[LDA] cubic Ge1 Ni4 O8 Si1 in F-43m, -4.5% (001) biaxial strain, out-of-plane dimension fixed: largest spin moment on one atom = 1.519 μB
[PET-OMat-S (machine-learned potential)] cubic S1 Se3 Zn4 in P-43m: lowest optical phonon at the zone centre (negative if imaginary) = 72.64 cm⁻¹
[rVV10] GaBNSb in R3m: formation energy = 0.08 eV/atom
[GGA-PBEsol] rhombohedral As1 Cd2 I1 in R-3m: density of states within about 0.2 eV of the Fermi level = 0.234 states/eV per atom, mean Fermi velocity = 6.376 10⁵ m/s